DFT results

We ran LDA on a parallel bilayer of MoSi2N4 midway between AbBcBbA BcCaCcB and AbBcBbA CaAbAaC stacking (at -4% biaxial strain, sites lettered from the bottom, anions in capitals) (remark: not checked against measurements) and found that its energy relative to AbBcBbA BcCaCcB stacking is 6.50 meV per unit cell and its interlayer spacing between the facing atomic planes is 3.094 Å.

We ran rev-vdW-DF2 on atomic I adsorbed on Al-terminated D023-ZrAl3(110) and found that its zero-point energy change on adsorption is 0.01 eV, its net Bader charge on the adsorbate is -0.73 e, its work function change on adsorption (one adsorbate per 1.47 nm²) is 0.10 eV and its highest harmonic wavenumber of the adsorbate is 108 cm-1.

When N on Si's site next to Sn on Si's site in diamond cubic Si in Fd-3m (net spin 0 μB at charge +1 and 1 μB at charge 0) is calculated with HISS (remark: such values missed their lab check), the relaxation energy (charge +1, from the geometry of charge 0) is 0.42 eV, the Huang Rhys factor (charge +1, from the geometry of charge 0) is 16, the effective phonon energy (charge +1, along the +1/0 configuration coordinate) is 26 meV, the relaxation energy (charge 0, from the geometry of charge +1) is 0.23 eV, the Huang Rhys factor (charge 0, from the geometry of charge +1) is 12 and the effective phonon energy (charge 0, along the +1/0 configuration coordinate) is 19 meV.

We ran detailed balance with unit sticking on r2SCAN+rVV10//rev-vdW-DF2 on AlH(CH<sub>3</sub>)<sub>2</sub> on θ-CuAl<sub>2</sub>(101), Al/Cu termination (remark: the same calculation in rev-vdW-DF2 missed its lab check on binding energies) and found that its log10 of the desorption rate constant in s⁻¹ (200 °C) is 0.0, its log10 of the desorption rate constant in s⁻¹ (300 °C) is 2.9 and its log10 of the desorption rate constant in s⁻¹ (400 °C) is 4.9.

We ran RPBE//r2SCAN+rVV10 on the reaction N-Zr(NMe2)3* + N2H4 → N-Zr(NMe2)2(NHNH2)* + HNMe2 (co-reactant's ligand exchange; following N-H* + Zr(NMe2)4 → N-Zr(NMe2)3* + HNMe2; the grafted Zr is bonded to one NH and one NH2 of the surface) on (0001) face of β-Si<sub>3</sub>N<sub>4</sub> bearing 6.0 NH<sub>2</sub> and 6.0 NH per 100 Å² (simulation box cross-sectional area: 1.50 nm2) (remark: not checked against measurements) and found that its reaction energy (from the separated reactants to the separated products) is -0.21 eV, its reaction energy (from the separated reactants to the separated products, at the best site found) is -0.41 eV, its reaction energy (from the separated reactants to the adsorbed products, before desorption) is 0.55 eV and its desorption energy of the gaseous product is -0.76 eV.

When the etch reaction HfF4(s) + 4 NH3(g) → Hf(NH2)4(g) + 4 HF(g) of bulk HfF4 in C2/c is calculated with rev-vdW-DF2//r2SCAN+rVV10 (remark: only r2SCAN+rVV10 has a lab check's verdict), the overall reaction energy per atom removed is 6.84 eV.

When an O atom (bonded to 2 In and 1 Ga; 3.85 Å from the defect) at an O vacancy (charge 0; the missing O was bonded to 2 In and 2 Ga; nearest metals Ga at 1.0 Å, Ga at 2.2 Å, In at 2.2 Å, In at 2.8 Å and Ga at 3.2 Å) in amorphous In-Ga oxide (In:Ga = 1:5) is calculated with r2SCAN (remark: such values missed their lab check; a learned potential made the glass), the quadrupole coupling C_Q of ¹⁷O is 4.24 MHz and the field-gradient asymmetry η is 0.23.

When (Mg, Hf)-codoped w-GaN with Mg on 16.7% and Hf on 16.7% of cation sites ((0001) epitaxial film, biaxial strain of +2%, alloy modelled by one Ga<sub>32</sub>Mg<sub>8</sub>Hf<sub>8</sub>N<sub>48</sub> SQS, spatially uniform P reversal passing through hexagonal BN-like layers) is calculated with r2SCAN+rVV10, the mean travel of the anions relative to the cations is 1.107 Å and the effective charge of an anion over its travel is -3.08 e.

When an In atom (bonded to 7 O; 2.73 Å from the defect) at interstitial H (charge +1; as a hydroxyl; nearest metals In at 2.5 Å, In at 2.6 Å, In at 2.7 Å, In at 2.7 Å and Ga at 3.2 Å) in a-InGaO (In:Ga = 2:1) is calculated with LAK on r2SCAN geometries (remark: such values missed their lab check, which had only other elements; a learned potential made the glass), the quadrupole coupling C_Q of ¹¹⁵In is -123 MHz.

We ran harmonic transition-state theory on optB88-vdW//rev-vdW-DF2 on the reaction RuHF4* → RuF4* + H* on Al/Ru-terminated RuAl(110) (remark: the same calculation in rev-vdW-DF2 missed its lab check on barriers) and found that its log10 of the forward rate constant in s⁻¹ (200 °C) is 12.2, its log10 of the forward rate constant in s⁻¹ (300 °C) is 12.5, its log10 of the forward rate constant in s⁻¹ (400 °C) is 12.7 and its log10 of the backward rate constant in s⁻¹ (300 °C, per site at unit coverages) is 4.9.

We ran PBEsol on HSE06 geometries on the S-vacancy pair (S<sub>N</sub>–Vac<sub>Ga</sub>) in alpha-GaN (charge +1, spin 3/2, about C3v symmetry, nucleus: S with 3 Ga at 2.29 Å, part of the defect, 3.04 Å from the atom with the most spin) (remark: the ground state is unsure; the isotropic part lacks core polarization) and found that its isotropic ³³S hyperfine coupling a is 25.3 MHz and its axial ³³S hyperfine coupling b (A∥ = a + 2b) is 2.85 MHz.

We ran TASK on r2SCAN geometries on BP (F-43m) at a substitutional C doping level of 6.7×10²⁰ cm⁻³ (B-site dopant fraction x = 1.56%) (neutral dopants in a periodic supercell, undoped r2SCAN lattice parameters, without SOC) (remark: the same calculation in HSE06 missed its lab check) and found that its calculated change in the band gap on doping (between the host-like band edges) is -0.074 eV.

When monoclinic (P21/c) ZrO2 with Se on 6.25% of the anion sites (stress-free, Zr32O60Se4 cell) is calculated with LDA (remark: not checked against measurements), the energy relative to the polar Pca21 phase is -53.6 meV per formula unit.

We ran r2SCAN+rVV10 on the reaction Si-C + HCl → Si-Cl + H-C of one molecule with one Si-C bond in amorphous SiCN:H with a hydrogen content of 21 at.% (simulation cell Si<sub>46</sub>N<sub>32</sub>C<sub>26</sub>H<sub>28</sub>) (at one 1.96 Å bond picked for a low transition state and as typical, with the attacked Si bonded to 2 N and 2 C, and the leaving C to 1 H and 3 Si at angles of 106°, 114° and 120° to the bond, with the molecule beside it, before it reacts) (remark: the glass is a bond-switching model) and found that its Bader charge of the attacked Si is 2.86 e, its Bader charge of the leaving C is -1.97 e, its Bader charge of the molecule's Cl is -0.43 e and its Bader charge of the transferred H is 0.37 e.

When beryllium and germanium co-doped AlN, rocksalt phase, at 16.7% and 16.7% of the cation sites, respectively (zero pressure, one Al<sub>32</sub>Be<sub>8</sub>Ge<sub>8</sub>N<sub>48</sub> SQS) is calculated with r2SCAN+rVV10, the effective coordination number of Al is 5.9, the mean bond length of Al is 2.015 Å, the effective coordination number of Ge is 5.9, the mean bond length of Ge is 1.996 Å, the effective coordination number of Be is 3.1 and the mean bond length of Be is 1.773 Å.

We ran r2SCAN+rVV10 on the band of the N-C stretch of CH3 bonded to N (mixed with the N-C stretch of CH2 bonded to C and N; C-C stretch of CH3 bonded to C; the highest in wavenumber of 3 such; one mode per cell) at the reacting site after the step N-H* + Hf(NEtMe)4 → N-Hf(NEtMe)3* + HNEtMe on AlN(10-10) surface with each top-layer Al capped by one NH<sub>2</sub> and each top-layer N by one H (computational cell 0.9 nm² in area) (remark: noisy force constants; the product may have lower forms) and found that its Cartesian force constant between the bond's two atoms (along the bond) is 19.6 eV/Å² and its share of the named motion in the band is 46 %.

When the Hf-vacancy pair (Hf<sub>Zr</sub>–Vac<sub>O</sub>) in monoclinic ZrO<sub>2</sub> in P2<sub>1</sub>/c (charge state 0, at the O site coordinated by 4 Zr at 2.15–2.27 Å) is calculated with r2SCAN (remark: the vacancy's electrons may be shared out unevenly), the Bader charge of O (mean over 2 atoms 2.1 Å from the defect's centre) is -1.38 e, the Bader charge of O (mean over 2 atoms 2.3 Å from the defect's centre) is -1.31 e, the Bader charge of Zr (one atom 2.7 Å from the defect's centre, the lower in value of 2 sorts there) is 2.06 e, the Bader charge of Zr (one atom 2.7 Å from the defect's centre, the higher in value of 2 sorts there) is 2.42 e, the Bader charge of O (one atom 2.9 Å from the defect's centre) is -1.32 e and the Bader charge of O (one atom 3.0 Å from the defect's centre) is -1.36 e.

When a Ti atom (in C6H14O2Ti; bonded to 2 O, and to 3 O of the surface) of the adsorbed product of the step O-H* + O-Ti(OiPr)3* → (O)2Ti(OiPr)2* + iPrOH (earlier: Ti(OiPr)4 binds at O-H and loses OiPr as iPrOH) on hydroxylated monoclinic HfO<sub>2</sub>(-111) surface (2.3 terminal OH/nm², 2.3 bridging OH/nm²) (surface coverage 0.76 nm⁻²) is calculated with r2SCAN on r2SCAN+rVV10 geometries (remark: the product may have lower forms), the Bader charge of Ti (ground state) is 2.21 e, the Bader charge of Ti (with the core hole, counting its charge) is 2.00 e and the adsorbate's gain of Bader electrons with the core hole (which overstates the charge transfer) is 0.71.

When a parallel bilayer of CdI2-type ZnBr2 on GaSe in AbbA BcA stacking (sites labeled bottom to top, uppercase for anions and lowercase for cations, strained to the same lattice parameter) is calculated with HSE06-D3(BJ) on r2SCAN+rVV10 geometries (remark: not checked against measurements), the electrostatic potential step (vacuum above minus below) is 65.0 mV.

When a Co-for-Y substitution in cubic Y<sub>2</sub>O<sub>3</sub> in Ia-3 (charge -2, spin 1, on the Y site with 6 O at a mean 2.28 Å, about C1 symmetry, nucleus: O with 1 Co at 2.09 Å and 3 Y at 2.22 to 2.29 Å, 2.09 Å from the atom with the most spin) is calculated with PBEsol on HSE06 geometries, the isotropic ¹⁷O hyperfine coupling a is -11.0 MHz, the axial ¹⁷O hyperfine coupling b (A∥ = a + 2b) is -2.63 MHz, the quadrupole coupling eQVzz/h of ¹⁷O is -2.49 MHz and the net spin on the atom (in its Voronoi cell) is 0.043 electrons.

We ran rev-vdW-DF2 on the band of the antisymmetric Si-O stretch of O bonded to Ga and Si (mixed with the Ga-O stretch of O bonded to Ga and Si; one mode per cell) at the reacting site after the step O-H* + O-SiH2(NEt2)* → (O)2SiH2* + HNEt2 (earlier: SiH2(NEt2)2 binds at O-H and loses NEt2 as HNEt2) on amorphous InGaZnO<sub>4</sub> with a surface OH density of 6.9 nm⁻² (computational cell 1.2 nm² in area) (remark: such values missed their lab check in r2SCAN+rVV10; one small patch, and a learned potential made the glass; the product may have lower forms) and found that its harmonic wavenumber is 939 cm-1.

When the reactant complex of the gas-phase protolysis SiH(N(CH3)2)(OH)2 + H2O → Si(N(CH3)2)(OH)3 + H2 (singlet spin state) is calculated with r2SCAN-D4//ωB97X-D3(BJ) (remark: not checked against measurements), the enthalpy at 298 K relative to the separated reactants is -31.6 kJ/mol.

We ran B3LYP-D4/C-PCM with no outer waters on aqueous [Mn(H2PO4)2(H2O)4] (octahedral, sextet, ligand bound by 2 phosphoryl O, protonated at phosphoryl O ×4; ligand, in any protonation state: phosphate) and found that its highest harmonic wavenumber is 3831 cm-1.

When the ligand transfer F* + HI → I* + HF, which hands I to a top Al atom (originally bonded to 4 F and 2 O) on amorphous form of AlOF (periodic surface cell, 1.39 nm² in area) is calculated with transition-state theory on r2SCAN+rVV10 (remark: this method missed its lab check on barriers; a higher saddle may lie on the way; a lower path may exist; one site of one small amorphous model; the barrier may be largely the molecule's release from another site; the products lie above the transition state; the starting site has a lower form), the log10 of the rate of crossing the barrier in s⁻¹ (from the gas at 1 Torr, per free site, 150 °C) is -2.9, the log10 of the rate of crossing the barrier in s⁻¹ (from the gas at 1 Torr, per free site, 250 °C) is -2.0, the log10 of the rate of crossing the barrier in s⁻¹ (from the gas at 1 Torr, per free site, 350 °C) is -1.4, the log10 of the rate constant of crossing the barrier in s⁻¹ (from the adsorbed state, 150 °C) is -0.3, the log10 of the rate constant of crossing the barrier in s⁻¹ (from the adsorbed state, 250 °C) is 2.1 and the log10 of the rate constant of crossing the barrier in s⁻¹ (from the adsorbed state, 350 °C) is 3.7.

We ran LAK on r2SCAN geometries on a Ga atom (bonded to 4 O; 3.24 Å from the defect) at interstitial H (charge -1; as H on metal; nearest metals Zn at 1.6 Å, Zn at 1.7 Å, Zn at 2.8 Å, Ga at 3.0 Å and Zn at 3.1 Å) in a-GaZnO (Ga:Zn = 2:1) (remark: such values missed their lab check; a learned potential made the glass; usually not the lowest form at this charge) and found that its quadrupole coupling C_Q of ⁷¹Ga is 18.3 MHz.

When the etch step (*O)3Si(OSi(CH3)3) + HF(g) + NH3(g) → (*O)3SiF + NH3(g) + Si(CH3)3(OH)(g) (HF replacing OSi(CH3)3, with NH3 as the proton's relay) on amorphous SiO<sub>2</sub> surface with OSiMe3 and OH coverages of 2.1 and 2.1 nm⁻², respectively (at the silicon atom originally bound to oxygen at 1.59, 1.61, 1.65 and 1.65 Å, with the 1.59 Å bond being cleaved, 1.45 nm² slab model) is calculated with RPBE//r2SCAN+rVV10 (remark: r2SCAN+rVV10 missed its lab check on barriers; one patch of a glass that a learned potential made; one site of one small amorphous model; the saddle covers only part of the step), the activation barrier (from an intermediate) is 1.42 eV, the transition-state energy (relative to the separated reactants) is 0.76 eV, the reverse barrier (from the adsorbed products) is 1.27 eV and the overall barrier (largest rise from any state to a later one, desorption included) is 1.42 eV.

When near-interfacial O_i defect in an a-HfO<sub>2</sub>/a-In<sub>2</sub>O<sub>3</sub> stack (inside the amorphous In<sub>2</sub>O<sub>3</sub> film, 6.8 Å off interface 1, +2 state bonded to 1 indium and 2 oxygen, -2 state bonded to 4 indium) is calculated with HISS (remark: one site in one model; a metastable level in HSE06; the defect moves or rebonds away from this site; the same calculation in HSE06 missed its lab check), the transition level above valence band of amorphous In2O3 (+1/0) is 1.57 eV.

We ran PBEsol ΔSCF on r2SCAN+rVV10 geometries on a surface Ru atom (bonded to H, O and 9 Ru; 1.1 Å below the adsorbate-free surface's top heavy atom) beside the adsorbed product of the step MeOH → OMe* + H* (MeOH dissociates at a bond to H) on Ru(0001), with a quarter layer of O in hcp hollows (2×2) (coverage 0.99 per nm²) (remark: the product may have lower forms) and found that its core-level Ru 3d5/2 binding energy (from the Fermi level, calibrated to one measured line) is 279.99 eV and its core-level Ru 3d5/2 binding-energy shift (relative to the substrate's own line) is 0.00 eV.

We ran rev-vdW-DF2 on SiH<sub>3</sub>Cl on Co/Si-terminated CoSi(100) with preadsorbed acac (2.6 nm⁻²) (1.56 nm² cell, acac: acetylacetonate) (remark: this method missed its lab check on clean surfaces; it may split as it lands; the clean surface's cell may differ in width) and found that its change in adsorption energy from the clean surface (positive if weaker) is 1.08 eV.

When a surface Ti atom (bonded to 5 N, and to N of the adsorbate; level with the adsorbate-free surface's top heavy atom; one of 4 alike) beside the adsorbed product of the step Sn(NMe2)4 → Sn(NMe2)3* + NMe2* on clean TiN(100) (surface coverage 0.86 nm⁻²) is calculated with r2SCAN on r2SCAN+rVV10 geometries (remark: the product may have lower forms), the Bader charge of Ti (ground state) is 1.91 e, the Bader charge of Ti (with the core hole, counting its charge) is 1.53 e and the range of the initial-state Ti 2p3/2 shifts over the like atoms (highest less lowest) is 0.20 eV.

We ran r2SCAN-D4/SMD//B3LYP-D4 on the reaction of HF with SiF<sub>3</sub>–NHSi(CH<sub>3</sub>)<sub>3</sub> (model compound for SiCN) that cleaves the Si–N linkage in aqueous solution (plus 3 explicit H2O, etchant conc. 1 M, proceeding associatively) (remark: this method missed its lab check) and found that its Gibbs energy of the reactant complex relative to the separated reactants (25 °C) is 27.4 kJ/mol, its Gibbs energy of the first transition state relative to the separated reactants (Si-F forms and 2 H transfers, 25 °C) is 28.8 kJ/mol, its Gibbs energy of the first intermediate relative to the separated reactants (adduct, 25 °C) is 2.6 kJ/mol, its Gibbs energy of the second intermediate relative to the separated reactants (adduct, 25 °C) is -26.2 kJ/mol, its Gibbs energy of the third transition state relative to the separated reactants (Si-O forms, 25 °C) is -15.3 kJ/mol and its Gibbs energy of the third intermediate relative to the separated reactants (adduct, 25 °C) is -56.4 kJ/mol.

We ran r2SCAN+rVV10 on m-phase Hf<sub>0.5</sub>Zr<sub>0.5</sub>O<sub>2</sub> (P21/c) containing barium at 6.25% and tantalum at 12.5% of all cations (zero pressure, one Hf<sub>13</sub>Zr<sub>13</sub>Ta<sub>4</sub>Ba<sub>2</sub>O<sub>64</sub> SQS) (remark: not checked against measurements; the monoclinic phase is strongly distorted) and found that its energy relative to the polar Pca21 phase is -41.8 meV per formula unit.